Simulation summary

r2SCAN+rVV10 gives cesium indium chloride (CsIn<sub>4</sub>Cl<sub>5</sub>) (C2/m) an electron band mass of 0.77 m₀.
r²SCAN gives calcium nickel germanide (CaNiGe) (I4<sub>1</sub>md) a theoretical E<sub>g</sub> of 0.00 eV.
r2SCAN+U predicts that strontium calcium manganese oxide (SrCaMnO<sub>4</sub>) (I4mm) has a slope of E<sub>g</sub> versus pressure of 31.4 meV/GPa, a theoretical band gap volume deformation potential of -4.60 eV, a theoretical hydrostatic deformation potential of the lowest direct gap (dE/d ln V) of -4.60 eV, a d(log moment)/d(log volume) of 0.40 and a bulk modulus (K) of 146 GPa.
r²SCAN predicts that BaGe<sub>2</sub>O<sub>5</sub> (barium digermanate) (Cmce) has a C11 of 311 GPa, a C12 of 85.3 GPa, a C13 of 49.2 GPa, a C22 of 266 GPa, a C23 of 47.5 GPa and a C33 of 147 GPa.